the aqueous cleavage of the V-O bond of VO(OH)2-OVO(OH)2 (a cluster model of V2O5) by HF with H3O⁺ (3 further explicit waters, etchant at 1 mol/L, its parts already together, a path on which the metal first binds the new group) was studied in ωB97M-V/SMD//B3LYP-D4 (remark: this method missed its lab check; includes the metal's uptake of water; the metal may hold too few waters; forms with a further bridge, which can be much lower, were left out), where its electronic energy of the reactant complex relative to the separated reactants equals -53.8 kJ/mol, its electronic energy of the first transition state relative to the separated reactants (V-F forms and H transfer) equals -29.0 kJ/mol, its electronic energy of the first intermediate relative to the separated reactants (with the bond whole and a new group other than water on the metal) equals -76.9 kJ/mol, its electronic energy of the second transition state relative to the separated reactants (H transfer) equals -41.9 kJ/mol, its electronic energy of the second intermediate relative to the separated reactants (with the bond whole and a new group other than water on the metal) equals -48.4 kJ/mol and its electronic energy of the third transition state relative to the separated reactants (V-O breaks) equals -32.9 kJ/mol.